{"compound": "Sn2OF5", "space_group": "C2/m", "system": "at 300 K", "method": "DFT-r2SCAN", "median free path (heat carriers) [nm]": 4.3, "median speed (heat carriers) [km/s]": 1.9, "median lifetime (heat carriers) [ps]": 2.4}
{"compound": "Ba6TeSe4", "space_group": "Cmcm, #63", "system": "at a temperature of 300 K", "method": "r²SCAN+rVV10", "median free path (heat carriers) [nm]": 19, "median speed (heat carriers) [km/s]": 1.4, "median lifetime (heat carriers) [ps]": 13}
{"compound": "BaCaSn", "space_group": "P4/nmm, #129", "system": "at a temperature of 600 K", "method": "DFT-r2SCAN", "median free path (heat carriers) [nm]": 6.4, "median speed (heat carriers) [km/s]": 1.8, "median lifetime (heat carriers) [ps]": 4.2}
{"compound": "Nd2Fe2O3Se2", "space_group": "I4/mmm, #139", "system": "at a temperature of 600 K", "method": "DFT-r2SCAN", "median free path (heat carriers) [nm]": 2.9, "median speed (heat carriers) [km/s]": 2.4, "median lifetime (heat carriers) [ps]": 1.7}
{"compound": "wurtzite-stannite Li2CdGeS4", "system": "at a temperature of 600 K", "method": "DFT-r2SCAN", "median free path (heat carriers) [nm]": 47, "median speed (heat carriers) [km/s]": 2.0, "median lifetime (heat carriers) [ps]": 20}
{"compound": "Na3Sr2TaO6", "space_group": "C2/m, #12", "system": "at a temperature of 600 K", "method": "DFT-r2SCAN", "median free path (heat carriers) [nm]": 21, "median speed (heat carriers) [km/s]": 3.2, "median lifetime (heat carriers) [ps]": 6.1}
{"compound": "farringtonite magnesium orthophosphate", "space_group": "P2_1/c, #14", "system": "at a temperature of 600 K", "method": "DFT-r2SCAN", "median free path (heat carriers) [nm]": 11, "median speed (heat carriers) [km/s]": 3.6, "median lifetime (heat carriers) [ps]": 2.9}
{"compound": "Ba3Fe2TeO9", "space_group": "P63mc", "system": "at 300 K", "method": "r²SCAN+U", "median free path (heat carriers) [nm]": 22, "median speed (heat carriers) [km/s]": 2.5, "median lifetime (heat carriers) [ps]": 7.2}
{"compound": "Ba2V(BO3)2", "space_group": "C2/m, #12", "system": "at a temperature of 300 K", "method": "r²SCAN+U", "median free path (heat carriers) [nm]": 12, "median speed (heat carriers) [km/s]": 2.5, "median lifetime (heat carriers) [ps]": 4.5}
{"compound": "RbSmTe2", "space_group": "R-3m", "system": "at 300 K", "method": "r²SCAN+rVV10", "median free path (heat carriers) [nm]": 16, "median speed (heat carriers) [km/s]": 1.5, "median lifetime (heat carriers) [ps]": 10}
{"compound": "Y2NiCoO6", "space_group": "P2_1/c, #14", "system": "at a temperature of 600 K", "method": "r²SCAN+U", "median free path (heat carriers) [nm]": 14, "median speed (heat carriers) [km/s]": 3.5, "median lifetime (heat carriers) [ps]": 3.8}
{"compound": "CaScIrO6", "space_group": "P-31c, #163", "system": "at a temperature of 300 K", "method": "DFT-r2SCAN", "median free path (heat carriers) [nm]": 31, "median speed (heat carriers) [km/s]": 2.5, "median lifetime (heat carriers) [ps]": 12}
{"compound": "AgCoS2", "space_group": "P63/mmc", "system": "at 300 K", "method": "DFT-r2SCAN", "median free path (heat carriers) [nm]": 48, "median speed (heat carriers) [km/s]": 3.6, "median lifetime (heat carriers) [ps]": 13}
{"compound": "Ca2CdSb2", "space_group": "Pnma, #62", "system": "at a temperature of 300 K", "method": "r²SCAN+rVV10", "median free path (heat carriers) [nm]": 11, "median speed (heat carriers) [km/s]": 1.9, "median lifetime (heat carriers) [ps]": 5.8}
{"compound": "LaCuO2", "space_group": "P6_3/mmc, #194", "system": "at a temperature of 300 K", "method": "DFT-r2SCAN", "median free path (heat carriers) [nm]": 130, "median speed (heat carriers) [km/s]": 2.9, "median lifetime (heat carriers) [ps]": 39}
{"compound": "Pb2CdI6", "space_group": "P-31m, #162", "system": "at a temperature of 300 K", "method": "r²SCAN+rVV10", "median free path (heat carriers) [nm]": 16, "median speed (heat carriers) [km/s]": 1.2, "median lifetime (heat carriers) [ps]": 11}
{"compound": "NaPdPS4", "space_group": "I4/mcm", "system": "at 300 K", "method": "DFT-r2SCAN", "median free path (heat carriers) [nm]": 7.0, "median speed (heat carriers) [km/s]": 3.0, "median lifetime (heat carriers) [ps]": 2.4}
{"compound": "CrSnMoO6", "space_group": "P4_2nm, #102", "system": "at a temperature of 600 K", "method": "r²SCAN+U", "median free path (heat carriers) [nm]": 47, "median speed (heat carriers) [km/s]": 4.0, "median lifetime (heat carriers) [ps]": 10}
{"compound": "CaNiPd3O8", "space_group": "R-3m", "system": "at 300 K", "method": "r²SCAN+U", "median free path (heat carriers) [nm]": 80, "median speed (heat carriers) [km/s]": 3.7, "median lifetime (heat carriers) [ps]": 19}
{"compound": "MgIn2HfO6", "space_group": "R3, #146", "system": "at a temperature of 600 K", "method": "DFT-r2SCAN", "median free path (heat carriers) [nm]": 38, "median speed (heat carriers) [km/s]": 3.1, "median lifetime (heat carriers) [ps]": 9.6}
{"compound": "GeSi", "space_group": "Pmma, #51", "system": "at a temperature of 300 K", "method": "DFT-r2SCAN", "median free path (heat carriers) [nm]": 400, "median speed (heat carriers) [km/s]": 3.3, "median lifetime (heat carriers) [ps]": 110}
{"compound": "cadmium diiodide", "space_group": "R-3m, #166", "system": "at a temperature of 300 K", "method": "r²SCAN+rVV10", "median free path (heat carriers) [nm]": 11, "median speed (heat carriers) [km/s]": 1.3, "median lifetime (heat carriers) [ps]": 5.9}
{"compound": "Ba2SiN2", "space_group": "Cmce", "system": "at 300 K", "method": "DFT-r2SCAN", "median free path (heat carriers) [nm]": 15, "median speed (heat carriers) [km/s]": 2.0, "median lifetime (heat carriers) [ps]": 6.7}
{"compound": "In2AlN3", "space_group": "Cmc2_1, #36", "system": "at a temperature of 300 K", "method": "DFT-r2SCAN", "median free path (heat carriers) [nm]": 420, "median speed (heat carriers) [km/s]": 3.3, "median lifetime (heat carriers) [ps]": 120}